Simulation summary

UMnB4 (space group Cmmm, orthorhombic) | PBE | E_form: -0.59 eV/atom
FeIr (space group Pm-3m, cubic) | PBE | E_form: -0.04 eV/atom
HfMnRh2 (space group P4/mmm, tetragonal) | r2SCAN | crystallographic density Dx: 11.71 g/cm3 | crystal binding energy relative to isolated atoms: 5.95 eV/atom | density of states at the Fermi energy: 0.25 per eV per atom
TiMn2N (space group P4/mmm, tetragonal) | r2SCAN+rVV10 | crystallographic density Dx: 6.26 g/cm3 | signed distance to the hull of all other phases (positive above): 51 meV atom⁻¹ | crystal binding energy relative to isolated atoms: 5.12 eV/atom | density of states at the Fermi energy: 0.57 per eV per atom